First-principles data

At the r2SCAN on r2SCAN+rVV10 geometries level, a surface Cl atom (bonded to Ti of the adsorbate; 0.8 Å below the adsorbate-free surface's top heavy atom) beside reacted Ti(OMe)4 (turned into C4H12ClO4Ti (with Cl from the slab, on Si)) on Cl–Si(100)(2×1) with one Si–Cl bond per dimer atom (coverage 0.85 per nm²) (remark: other products may be lower) shows a Bader charge of Cl (ground state) of -0.67 e and a Bader charge of Cl (with the core hole, counting its charge) of -0.03 e. At the r2SCAN on r2SCAN+rVV10 geometries level, a Cl atom (bonded to Ga, and to Si of the surface; one of 2 alike) of intact adsorbed GaCl3 on pristine CoSi2(111) terminated by a complete Si–Co–Si triple layer (coverage 0.91 per nm²) (remark: partly dissociated, with a bond stretched by over 18%; at best metastable, as a reacted form is lower) shows a Bader charge of Cl (ground state) of -0.69 e, a Bader charge of Cl (with the core hole, counting its charge) of -0.07 e and an adsorbate's gain of Bader electrons with the core hole (which overstates the charge transfer) of 0.49. At the r2SCAN on r2SCAN+rVV10 geometries level, a Cl atom (in C6H18ClSb2Si2; bonded to Sb) of the adsorbed product of the step O-SbCl2* + Sb(SiMe3)3 → O-SbCl(Sb(SiMe3)2)* + SiMe3Cl (earlier: SbCl3 binds at O-H and loses Cl as HCl) on α-cristobalite SiO2(101) with 4.9 Q³ silanols/nm² (coverage 0.61 per nm²) (remark: the product may have lower forms) shows a Bader charge of Cl (ground state) of -0.62 e. At the r2SCAN on r2SCAN+rVV10 geometries level, a Cl atom (bonded to Sn; one of 2 alike) of intact adsorbed SnCl4 on hydroxylated monoclinic HfO2(-111), with 2.3 terminal OH and 2.3 bridging OH per nm² (coverage 0.76 per nm²) (remark: a bond of the surface opens) shows a Bader charge of Cl (ground state) of -0.61 e, a Bader charge of Cl (with the core hole, counting its charge) of 0.05 e, an adsorbate's gain of Bader electrons with the core hole (which overstates the charge transfer) of 0.18 and a range of the initial-state Cl 2p3/2 shifts over the like atoms (highest less lowest) of 0.20 eV. At the r2SCAN on r2SCAN+rVV10 geometries level, a Cl atom (bonded to Mo, and to In of the surface) of intact adsorbed MoO2Cl2 on clean bixbyite In2O3(111) surface (coverage 0.56 per nm²) (remark: at best metastable, as a reacted form is lower) shows a Bader charge of Cl (ground state) of -0.61 e, a Bader charge of Cl (with the core hole, counting its charge) of 0.04 e and an adsorbate's gain of Bader electrons with the core hole (which overstates the charge transfer) of 0.23. At the r2SCAN on r2SCAN+rVV10 geometries level, a Cl atom (in Cl2HSi; bonded to Si, and to La of the surface; one of 2 alike) of reacted SiHCl3 (split into Cl2HSi (on La and O) and Cl (on La)) on clean hexagonal La2O3(0001) (coverage 0.83 per nm²) (remark: other products may be lower) shows a Bader charge of Cl (ground state) of -0.77 e and a range of the initial-state Cl 2p3/2 shifts over the like atoms (highest less lowest) of 0.14 eV. At the r2SCAN on r2SCAN+rVV10 geometries level, a Cl atom (bonded to Si, and to Mo of the surface; one of 2 alike) of intact adsorbed SiCl2 on clean Mo(110) surface (coverage 0.89 per nm²) (remark: at best metastable, as a reacted form is lower) shows a Bader charge of Cl (ground state) of -0.72 e, a Bader charge of Cl (with the core hole, counting its charge) of -0.12 e, an adsorbate's gain of Bader electrons with the core hole (which overstates the charge transfer) of 0.66 and a range of the initial-state Cl 2p3/2 shifts over the like atoms (highest less lowest) of 0.29 eV. According to r2SCAN on r2SCAN+rVV10 geometries, a Cl atom (bonded to Ta; one of 4 alike) of intact adsorbed TaCl5 on TiN(111) with a mixed O/OH termination (O:OH = 2:1) filling all sites of the next N layer (coverage 1.08 per nm²) (remark: an idealized termination; a bond of the surface opens) has a Bader charge of Cl (ground state) of -0.53 e, a Bader charge of Cl (with the core hole, counting its charge) of 0.03 e, an adsorbate's gain of Bader electrons with the core hole (which overstates the charge transfer) of 0.86 and a range of the initial-state Cl 2p3/2 shifts over the like atoms (highest less lowest) of 0.53 eV. At the DFT-r2SCAN level, a Cl_i center in NbB2 [No. 191] (another low site, Cl next to 2 B, 1.11 Å from the nearest ideal B site) (remark: the real crystal is probably full of vacancies, unlike this ideal one) shows a Bader charge of Cl of -1.30 e and a Bader volume of Cl of 12.7 Å³. At the r2SCAN on r2SCAN+rVV10 geometries level, a Cl atom (in Cl5W; bonded to W, and to Zr of the surface; one of 2 alike) of reacted WCl6 (split into Cl5W (on O and Zr) and Cl (on Zr)) on bare m-ZrO2(-111) surface (coverage 0.75 per nm²) (remark: other products may be lower) shows a Bader charge of Cl (ground state) of -0.52 e and a range of the initial-state Cl 2p3/2 shifts over the like atoms (highest less lowest) of 0.08 eV. According to r2SCAN on r2SCAN+rVV10 geometries, a Cl atom (bonded to Sn; accepting 2 H bonds from O; one of 2 alike) of intact adsorbed SnCl2 on hydroxylated α-Al2O3(0001), with 15.3 bridging OH per nm² (coverage 0.73 per nm²) has a Bader charge of Cl (ground state) of -0.71 e, a Bader charge of Cl (with the core hole, counting its charge) of 0.02 e and an adsorbate's gain of Bader electrons with the core hole (which overstates the charge transfer) of 0.16. At the r2SCAN on r2SCAN+rVV10 geometries level, a Cl atom (in Cl3MoO; bonded to Mo, and to Pt of the surface; one of 2 alike) of the adsorbed product of the step MoOCl4 → MoOCl3* + Cl* on clean Pt(111) surface (coverage 0.94 per nm²) (remark: the program warned about the relaxation's electronic state; the product may have lower forms) shows a Bader charge of Cl (ground state) of -0.42 e, a Bader charge of Cl (with the core hole, counting its charge) of 0.03 e and an adsorbate's gain of Bader electrons with the core hole (which overstates the charge transfer) of 0.66.